Calculated properties

TaAl₃ (tantalum trialuminide) (I4/mmm, #139), D0₂₂, ideal shear in the (110)[1-11] system, relaxed (other stresses zero) by r²SCAN (remark: past the first instability in r2SCAN) -> relative change in shear-plane spacing at 21% shear strain 0.2 %, relative change in shear-plane spacing at 24.5% shear strain -0.1 %
Al3Sc (Pm-3m), L12 structure, in shear on (110) along [001], other stresses relaxed by r²SCAN -> relative change in shear-plane spacing at 21% shear strain 2.3 %
InP (indium monophosphide) (F-43m, #216), periodically ordered alloy containing 1 Sn_In per 8 In lattice sites, charge-neutral In₇SnP₈ cell with F-43m symmetry, sheared on the (111) plane in the [11-2] direction, remaining stresses relaxed to zero by r²SCAN -> relative change in shear-plane spacing at 1.4% shear strain 0.0 %, relative change in shear-plane spacing at 3.5% shear strain 0.1 %, relative change in shear-plane spacing at 7% shear strain 0.5 %, relative change in shear-plane spacing at 10.5% shear strain 0.6 %, relative change in shear-plane spacing at 14% shear strain 0.7 %, relative change in shear-plane spacing at 17.5% shear strain 0.5 %
Co (cobalt metal) (P6₃/mmc, #194), sheared along [1-100] on the (0001) plane with hydrostatic pressure held at 8 GPa, remaining stresses relaxed, stress and strain referenced to the hydrostatically compressed crystal by GGA-PBEsol -> relative change in shear-plane spacing at 1.4% shear strain 0.0 %, relative change in shear-plane spacing at 3.5% shear strain 0.1 %, relative change in shear-plane spacing at 7% shear strain 0.3 %, relative change in shear-plane spacing at 8.8% shear strain 0.5 %, relative change in shear-plane spacing at 9.6% shear strain 0.5 %, relative change in shear-plane spacing at 10.5% shear strain 0.6 %
GaAs (F-43m), ordered alloy with Al on 1 of 8 Ga sites, neutral Ga7AlAs8 cell of symmetry F-43m, in shear on (111) along [11-2], other stresses relaxed by r²SCAN -> relative change in shear-plane spacing at 1.4% shear strain 0.0 %, relative change in shear-plane spacing at 3.5% shear strain 0.0 %, relative change in shear-plane spacing at 7% shear strain 0.1 %, relative change in shear-plane spacing at 10.5% shear strain 0.1 %, relative change in shear-plane spacing at 14% shear strain 0.2 %, relative change in shear-plane spacing at 17.5% shear strain 0.2 %
BN (P63/mmc), layered hexagonal structure, in shear on (10-10) along [-12-10], other stresses relaxed by r²SCAN+rVV10 -> relative change in shear-plane spacing at 1.4% shear strain 0.0 %
LiTaO₃ (lithium metatantalate) (R3c, #161), isostructural with LiNbO₃, stretched biaxially to equal strains in the (0001) plane, thickness free to change by r²SCAN (remark: the structure may change to another form before the highest stress; past the first instability in r2SCAN) -> out-of-plane strain at 12.8% biaxial strain -2.9 %, out-of-plane strain at 13% biaxial strain -3.0 %, out-of-plane strain at 13.2% biaxial strain -3.2 %, out-of-plane strain at 13.5% biaxial strain -3.5 %, out-of-plane strain at 13.8% biaxial strain -3.7 %, out-of-plane strain at 14% biaxial strain -3.9 %
Ru (elemental ruthenium) (Fm-3m, #225), pure shear stress on the (111) plane in the [11-2] direction by r²SCAN (remark: past the first instability in r2SCAN) -> relative change in shear-plane spacing at 10.5% shear strain 0.4 %, relative change in shear-plane spacing at 14% shear strain 0.8 %, relative change in shear-plane spacing at 17.5% shear strain 1.3 %, relative change in shear-plane spacing at 21% shear strain 1.7 %, relative change in shear-plane spacing at 24.5% shear strain 2.2 %
C (carbon) (P6₃/mmc, #194), graphitic lattice, [-12-10] shear loading on (10-10), otherwise stress-free by r²SCAN+rVV10 (remark: past the first instability in r2SCAN+rVV10) -> relative change in shear-plane spacing at 35% shear strain 6.8 %, relative change in shear-plane spacing at 38.5% shear strain 8.0 %
MgAl₂O₄ (magnesium aluminium oxide) (Fd-3m, #227), spinel structure, sheared along [11-2] on (111), with the other stress components free to relax by r²SCAN -> relative change in shear-plane spacing at 21% shear strain -0.4 %, relative change in shear-plane spacing at 24.5% shear strain -0.6 %, relative change in shear-plane spacing at 28% shear strain -0.7 %, relative change in shear-plane spacing at 31.5% shear strain -0.8 %
TiB₂ (titanium diboride) (P6/mmm, #191), AlB₂-type phase, under pure shear stress on (0001) along [1-100] by r²SCAN -> relative change in shear-plane spacing at 21% shear strain 5.0 %, relative change in shear-plane spacing at 24.5% shear strain 6.6 %, relative change in shear-plane spacing at 28% shear strain 8.3 %, relative change in shear-plane spacing at 31.5% shear strain 10.1 %, relative change in shear-plane spacing at 35% shear strain 12.1 %
TiSi2 (P6222), C40 structure, in shear on (0001) along [-12-10], other stresses relaxed by r²SCAN -> relative change in shear-plane spacing at 21% shear strain -0.6 %, relative change in shear-plane spacing at 24.5% shear strain -0.4 %
Ge (germanium) (Fd-3m, #227), periodically ordered alloy containing 1 Zn_Ge per 16 Ge lattice sites, charge-neutral Ge₁₅Zn cell with F-43m symmetry, sheared on the (111) plane in the [11-2] direction, remaining stresses relaxed to zero by r²SCAN -> relative change in shear-plane spacing at 1.4% shear strain 0.0 %, relative change in shear-plane spacing at 3.5% shear strain 0.0 %, relative change in shear-plane spacing at 7% shear strain 0.0 %, relative change in shear-plane spacing at 10.5% shear strain -0.1 %, relative change in shear-plane spacing at 14% shear strain -0.2 %, relative change in shear-plane spacing at 17.5% shear strain -0.3 %